DFT results

Au14CuGe (space group Amm2), neutral Ge-on-Au antisite (site 4 of 7), 32-atom cell | OFR2 | density of electronic states g(E) within roughly 0.4 eV on either side of the Fermi level 0.328 states/eV per atom
Ta2Pd9Zn (space group P4/mmm, tetragonal), tungsten at the tantalum position (WTa), 1 of 8 replaced | HSE06 | density of electronic states g(E) within roughly 0.4 eV on either side of the Fermi level 0.373 states/eV per atom
CaNb6Sn6 (space group P6/mmm, hexagonal) | r²SCAN+SOC | density of electronic states g(E) within roughly 0.4 eV on either side of the Fermi level 0.481 states/eV per atom
HfZr6C2N5 (space group Imm2, orthorhombic) | PBEsol | density of electronic states g(E) within roughly 0.4 eV on either side of the Fermi level 0.275 states/eV per atom